DFT results

Compound; Symmetry; System; lab value; Functional; Remark; Result
ZrIr3Ge4; Pm; -; -; MACE-MPA-0 (machine-learned potential); without LO-TO splitting; maximum zone-center phonon frequency (no LO-TO splitting) 233 cm⁻¹
VCoSi; Pnma; under +5.4% shear between [100] and [010]; -; LAK; -; calculated energy band gap 0.00 eV
scheelite-type yttrium orthovanadate; -; -; YVO4 (I41/amd): band gap = 3.8 eV; r²SCAN0; -; calculated energy band gap 5.54 eV
NbZrSe2Te2; Cm; -; -; rev-vdW-DF2; -; electronic density of states near the Fermi level (within about 0.2 eV) 0.557 states/eV per atom
BaYLiTe3; Cmcm; -; -; HSE06; -; calculated energy band gap 1.49 eV
ordered YAgSe0.75S0.25Te; Pm; under +3.6% shear between [001] and [010]; -; HSE06; -; "calculated smallest valence-to-conduction band gap at the same k-point 2.268 eV; directionally averaged hole effective mass (harmonic mean) 0.655 m₀; strain energy per atom 2.479 meV atom⁻¹; σ_shear 0.810 GPa"
Ru3PtNi2; Pmma; -; -; TM; -; electronic density of states near the Fermi level (within about 0.4 eV) 1.410 states/eV per atom
La4Cu4O4SSe3; P4mm; +1.6% uniaxial strain parallel to [110]; -; r2SCAN; -; "cell length a 5.755 angstrom; lattice constant c 8.664 angstrom; ρ 6.614 g cm⁻³; average nearest-neighbor distance 2.393 angstrom; min. La–1NN distance 2.362 angstrom; d_max from La to its first coordination shell 2.393 angstrom"
HgScAu; P-62m; -; -; PBEsol; -; bulk modulus K 104 GPa
ordered Hf0.5Zr0.5Ag2; Immm; -; -; MACE-MPA-0 (machine-learned potential); -; bulk modulus K 105 GPa
niobium(V) oxide; Pnma; -; Nb2O5 (orthorhombic, Pbam): band gap = 3.5 eV; r2SCAN; -; calculated smallest valence-to-conduction band gap at the same k-point 3.502 eV
Sn2As2Se5; P-3m1; +3% shear strain between [1-100] and [0001]; -; HSE06+D3; -; calculated energy band gap 0.34 eV
Ge2PbC2; C2/m; -; -; r2SCAN; -; "ρ 7.854 g cm⁻³; average nearest-neighbor distance 1.931 angstrom; cell length a 14.50 angstrom; lattice parameter b 2.994 angstrom; lattice constant c 8.164 angstrom; β angle of the conventional unit cell 116.0 degrees"
ordered Ga1.75Al0.25NP; P3m1; -; -; HSE06; -; calculated energy band gap 0.00 eV
Sn3TeSe5; R3; -; -; LDA; -; calculated smallest valence-to-conduction band gap at the same k-point 0.423 eV
ZrMo2O8; P-3m1; +1% uniaxial strain along [1-100]; -; vdW-DF-C09; -; CBM effective mass 0.78 m₀